Simulation summary

formula & space group & theory & G-modulus [GPa] & E-modulus [GPa] \\
\hline
Sb$_{4}$SrZr$_{3}$ & No. 69 & r2SCAN & 37 & 92 \\
Hf2Nb2C3As2 & R-3m & r2SCAN & 116 & 292 \\